Calculated properties

According to DFT (PBEsol), the (10-10) surface of Pb2CGe [P63mc] (7.1 Å film) (remark: doubtful: it includes the strain energy of another functional's geometry) has a surface energy of 0.51 J/m².

At the DFT (r2SCAN) level, the (100) surface of AgCuIn4 [I422] (13.5 Å film) shows a surface energy of 0.58 J/m².

According to DFT (r2SCAN), a (110)-oriented surface of Ge2N2O [Cmc21] (19.7 Å film) (remark: doubtful: it includes the strain energy of another functional's geometry) has a surface energy of 1.51 J/m².

According to DFT (PBE), a (010)-oriented surface of SnZn2O4 [Pbam] (14.6 Å film) has a surface energy of 0.42 J/m².

According to PW91, the (001) surface of Ti4NbN5 [Immm] (15.2 Å film) (remark: doubtful: it includes the strain energy of another functional's geometry) has a surface energy of 2.66 J/m².

At the DFT (r2SCAN) level, a (100)-oriented surface of Sn2CGe [Pmn21] (3.9 Å film) shows a surface energy of 0.75 J/m².

According to DFT (PBEsol), the (11-20) surface of Cd2SSe [P3m1] (6.3 Å film) has a surface energy of 0.36 J/m².

According to optB86b-vdW, a (10-11)-oriented surface of Bi-I (18.9 Å film) (remark: doubtful: it includes the strain energy of another functional's geometry) has a surface energy of 0.54 J/m². When Bi (phase not stated) is measured, the mean surface energy is 0.5 J/m² (513 K).

According to optB88-vdW, a (100)-oriented surface of kesterite ZnAg2SiSe4 (6.0 Å film) (remark: doubtful: it includes the strain energy of another functional's geometry) has a surface energy of 0.55 J/m².

At the r²SCAN+D3(BJ) level, a (010)-oriented surface of C54-TiSi2 (10.2 Å film) shows a surface energy of 2.42 J/m².

At the r²SCAN+D4 level, a (11-20)-oriented surface of AlN (7.8 Å film) shows a surface energy of 2.73 J/m².

At the PET-OMAD-S (machine-learned potential) level, a (11-20)-oriented surface of SnSi3C4 [R3m] (6.4 Å film) shows a surface energy of 2.21 J/m².

At the DFT (r2SCAN) level, a (100)-oriented surface of Fe2BaS4 [I4/m] (7.3 Å film) (remark: doubtful: it includes the strain energy of another functional's geometry) shows a surface energy of 0.24 J/m².

At the SevenNet-l3i5 (machine-learned potential) level, a (11-20)-oriented surface of layered CoLiO2 [R-3m] (7.0 Å film) shows a surface energy of 1.32 J/m².

At the SevenNet-l3i5 (machine-learned potential) level, a (001)-oriented surface of LiRbF2 [C2/c] (7.7 Å film) shows a surface energy of 0.38 J/m².

At the DFT (PBEsol) level, a (10-10)-oriented surface of MoWN2 [P-3m1] (4.9 Å film) shows a surface energy of 2.05 J/m².

According to DFT (PBE), a (001)-oriented surface of MnP-type NiSi [Pnma] (5.5 Å film) (remark: doubtful: it includes the strain energy of another functional's geometry) has a surface energy of 1.90 J/m².

According to DFT (PBE), the (001) surface of HfZr2N3 [Immm] (4.8 Å film) (remark: doubtful: it includes the strain energy of another functional's geometry) has a surface energy of 2.59 J/m².

At the DFT (PBE) level, a (11-20)-oriented surface of ZnCdSe2 [R3m] (4.2 Å film) shows a surface energy of 0.20 J/m².

At the PET-OMat-S (machine-learned potential) level, a (11-20)-oriented surface of In2PAs [R3m] (10.7 Å film) shows a surface energy of 0.50 J/m².

According to RPBE, a (001)-oriented surface of wolframite-type TaScO4 (7.7 Å film) (remark: doubtful: it includes the strain energy of another functional's geometry) has a surface energy of 1.19 J/m².

According to DFT (PBE), the (11-20) surface of MgZnO2 [R-3m] (4.6 Å film) has a surface energy of 1.82 J/m².

According to DFT (r2SCAN), a (10-10)-oriented surface of delafossite GaAgO2 [R-3m] (5.2 Å film) (remark: doubtful: it includes the strain energy of another functional's geometry) has a surface energy of 1.38 J/m².

According to PET-OMAD-S (machine-learned potential), a (110)-oriented surface of AlCoRhTi [P4mm] (6.4 Å film) has a surface energy of 1.85 J/m².

At the PET-MAD-S 1.6 (machine-learned potential) level, a (110)-oriented surface of ZnBaF4 [Cmc21] (4.0 Å film) shows a surface energy of 0.56 J/m².

At the DFT (PBE) level, a (10-10)-oriented surface of NiAs-type VP [P63/mmc] (10.9 Å film) shows a surface energy of 1.59 J/m².

At the PBE+D3(BJ) level, a (010)-oriented surface of SnGeO4 [Cmmm] (6.6 Å film) (remark: doubtful: it includes the strain energy of another functional's geometry) shows a surface energy of 1.07 J/m².

According to DFT-LDA, a (010)-oriented surface of Zr2SiGe [P21/m] (7.7 Å film) (remark: doubtful: it includes the strain energy of another functional's geometry) has a surface energy of 1.97 J/m².

At the SevenNet-l3i5 (machine-learned potential) level, a (11-20)-oriented surface of NiCoSi4 [R-3m] (3.8 Å film) shows a surface energy of 1.51 J/m².

According to r²SCAN+rVV10, a (11-20)-oriented surface of Al2NP [P3m1] (10.5 Å film) has a surface energy of 0.41 J/m².

According to rigid-ion Morse (force field), a (100)-oriented surface of TiGeO4 [Imm2] (7.4 Å film) has a surface energy of 0.77 J/m².

According to DFT-LDA, a (100)-oriented surface of GaIn2As3 [I-4m2] (4.2 Å film) (remark: doubtful: it includes the strain energy of another functional's geometry) has a surface energy of 0.57 J/m².